Calculated properties

* CaMgAg5 [I-4m2]: PET-OMAD-S (machine-learned potential) incompressibility 73 GPa
* monoclinic Li3Ba2TaN4 [C2/c], (001) facet, 19.2 Å thin film: hybrid DFT (HSE06) mean distance to the closest neighbouring atom 2.115 angstrom, slab thickness between the outermost nuclei 18.01 angstrom, shortest interatomic distance d_min 1.853 angstrom
* PuSi [Pnma], (001) surface, 5.6 Å film: PBEsol+SOC work function φ 3.5 eV
* Y4RuCu3, (110) slab, roughly 7 angstroms thick: hybrid DFT (HSE06) calculated band gap 0.0 eV
* Hf3RuPd2, (110) film, about 9 Å thick: BEEF-vdW work function φ 4.2 eV
* orthorhombic MgZnC2N4 [I212121]: M06-2X calculated band gap 7.2 eV
* tetragonal Hf5Ru4In [P4/mmm], (110) facet, 6.7 Å thin film: DFT-PBEsol density of states within about 0.2 eV of the Fermi energy 0.835 states/eV per atom
* orthorhombic Mn2Co3Si [Cmmm], (010) facet, 6.0 Å thin film: HISS (remark: doubtful) work function φ 4.3 eV